Calculated properties

gas-phase reaction SiMe3(OiPr) → SiMe3(OH) + propene by ωB97M-V//PBE0-D3(BJ) (remark: not checked against measurements) -> reaction enthalpy at 298 K 62.6 kJ/mol, Gibbs energy of reaction at 298 K and 1 bar 9 kJ/mol, Gibbs energy of reaction at 500 K and 1 bar -31 kJ/mol, Gibbs energy of reaction at 700 K and 1 bar -70 kJ/mol
InGaZnO4 (amorphous, quench rate = 270 K/ps), O atom (neighbours Zn at 1.86 Å (which has 3 O), Ga at 1.88 Å (3 O), Zn at 1.93 Å (4 O); 2.49 Å from the defect) at an O vacancy (charge +1; the missing O was bonded to 1 Ga and 2 Zn; nearest metals Ga at 1.6 Å, Zn at 2.0 Å, Zn at 2.4 Å, Ga at 2.7 Å and Ga at 2.7 Å) by LAK on r2SCAN geometries (remark: a learned potential made the glass; this form is never the stable one in HSE06) -> net s spin on the atom (in its PAW sphere) 0.009 electrons, net p spin on the atom (in its PAW sphere) 0.065 electrons
reaction Si(OH)3-OTi(OH)3 + H2O assisted by H3PO4 (aqueous Si–O cleavage, Ti silicate cluster model), extra explicit waters: 3, etchant: 1 M, mechanism: associative by LC-ωPBE-D3(BJ)/SMD//B3LYP-D4 (remark: this method missed its lab check; in ωB97M-V/SMD it lies below a neighboring minimum, so is no barrier from that side; includes the metal's uptake of water; the metal may hold too few waters; forms with a further bridge, which can be much lower, were left out) -> Gibbs energy of the first transition state relative to the separated reactants (Si-O forms, 25 °C) 57.1 kJ/mol
tetragonal intermetallic LaPd2Al2 (P4/nmm), cell and coordinates from the r²SCAN meta-GGA by r2SCAN+SOC -> product ρλ of resistivity and mean free path (constant mean free path, along a) 9.95 ×10⁻¹⁶ Ω m², product ρλ of resistivity and mean free path (constant mean free path, along c) 36.8 ×10⁻¹⁶ Ω m², product ρλ of resistivity and mean free path (constant mean free path, from the conductivity's mean over directions) 13.1 ×10⁻¹⁶ Ω m²
tetragonal (P42/nmc) Hf0.5Zr0.5O2 with La on 6.25% of the cation sites, compensating vacancies on 1.56% of the O sites and uncompensated vacancies on 3.12% of the O sites, stress-free, one quasi-random Hf15Zr15La2O61 cell by DFT-PBEsol (remark: not checked against measurements; the tetragonal cell is distorted, and is tetragonal only on average) -> mean optical permittivity 5.85
amorphous indium gallium zinc oxide with an atomic ratio of In:Ga:Zn = 4:2:3, 24 Zn atoms, undefected host, quenched structure no. 3 by HSE06 on r2SCAN geometries (remark: such values missed their lab check; a learned potential made the glass) -> mean size of the quadrupole coupling C_Q of ⁶⁷Zn (over all) 24.5 MHz, mean size of the quadrupole coupling C_Q of ⁶⁷Zn (over the 19 bonded to 4 O) 22.1 MHz, mean size of the quadrupole coupling C_Q of ⁶⁷Zn (over the 3 bonded to 5 O) 22.0 MHz
interstitial H in amorphous In-Ga-Zn oxide (In:Ga:Zn = 1:3:2), 168-atom sample no. 6, Fermi level at the conduction band minimum, against ½H2 by HISS (remark: a learned potential made the glass; the activation energy is too high, to judge by measurements) -> lowest formation energy plus long-range migration barrier (charge +1) 1.09 eV
cerium-doped HfO2 in the polar Pca2_1 phase, Ce on 12.5% of cation sites, (001) film, 0% epitaxial strain, one Hf28Ce4O64 SQS supercell by DFT (r2SCAN) (remark: not checked against measurements) -> mean static permittivity (at fixed strain) 24.3, static permittivity normal to the film (at fixed strain) 25.6, mean optical permittivity 5.01, static permittivity along the long axis a (at fixed strain) 21.3, static permittivity along b (at fixed strain) 25.9, static permittivity along the polar axis c (at fixed strain) 25.6
gaseous WHF3⁺, doublet, cation of: trifluorohydridotungsten by ωB97X-D3(BJ) -> W-H distance 1.666 Å, shortest W-F distance (center to ligand) 1.783 Å, longest W-F distance (center to ligand) 1.804 Å, smallest F-W-F angle 109 degrees, largest F-W-F angle 134 degrees, smallest F-W-H angle 98 degrees
Si(100)-(2×1):H with one H on each dimer atom, etch step H(g) → H (on the site's own Si), with the surface's Ge-Si parted (the first reaction of H• near the Si-Si dimer bond of (*Ge)2(*SiH)SiH; Ge in place of two of the site's Si neighbours), 1.18 nm² surface cell by r2SCAN+rVV10 (remark: not checked against measurements) -> reaction energy (from the separated reactants to the product) -1.16 eV
reaction CCHCHCHC* → CHCHCHC* + C* on Ni/Si-terminated NiSi(010) (axes b < a < c) by RPBE//rev-vdW-DF2 (remark: the surface itself rearranges) -> activation barrier from the adsorbed reactant 1.52 eV
SiMe2Cl2 adsorbed on bare Ru(0001), coverage 0.99 per nm², intact by r2SCAN+rVV10 (remark: this method missed its lab check; at best metastable, as a reacted form is lower in r2SCAN+rVV10) -> adsorption energy (negative if bound) -0.90 eV
isolated neutral Te–Hg diatomic system, lowest-energy electronic solution found by scalar-relativistic r2SCAN -> highest occupied orbital energy (1.5 Å apart) -6.10 eV, highest occupied orbital energy (1.6 Å apart) -5.97 eV, highest occupied orbital energy (1.8 Å apart) -5.79 eV, highest occupied orbital energy (2 Å apart) -5.65 eV, highest occupied orbital energy (2.2 Å apart) -5.51 eV, highest occupied orbital energy (2.4 Å apart) -5.39 eV
4H-carborundum, cobalt-for-silicon substitution (Co_Si), Si(h) site, total magnetization 0 μ_B (q = +1) and 1 μ_B (q = 0) by HISS (remark: such values missed their lab check) -> emission width at 0 K (electron capture at charge +1) 0.37 eV, emission width at 0 K (hole capture at charge 0) 0.36 eV
Cu2O(100) with 5.6 bridging OH per 100 Å² (model for the native oxide on copper), tricarbonyl(trimethylenemethane)ruthenium adsorbed on a full inhibitor layer of acetylacetone (enol) (bound by Hacac + OH* → C5H7O2* + H2O; 2.8 per nm²), less one molecule per cell,, 1.43 nm² supercell by r2SCAN+rVV10 (remark: not checked against measurements) -> molecular adsorption energy (negative if bound) -0.64 eV
hexagonal zirconium boride (P6/mmm), brittle cleavage parallel to the (0001) crystallographic plane, AlB2-type lattice, fracture surfaces ending in Zr and B respectively, their top layers 1.78 Å apart in the bulk by DFT (r2SCAN) (remark: r2SCAN probably overstates the clean faces' magnetism) -> traction (at a rigid opening of 0.15 Å) 22.8 GPa, traction (at a rigid opening of 0.3 Å) 36.8 GPa, traction (at a rigid opening of 0.45 Å) 44.5 GPa, traction (at a rigid opening of 0.6 Å) 47.8 GPa, traction (at a rigid opening of 0.69 Å) 48.3 GPa, traction (at a rigid opening of 0.8 Å) 47.7 GPa